Within optB88-vdW//rev-vdW-DF2, RuO(dmpd) adsorbed on Ru(10-15) (dmpd: 2,4-dimethylpentadienyl) (remark: the same calculation in rev-vdW-DF2 missed its lab check) is found to have a formation energy referenced to solid Ru and gas-phase CH$_4$, H$_2$O and H$_2$ of 3.57 eV.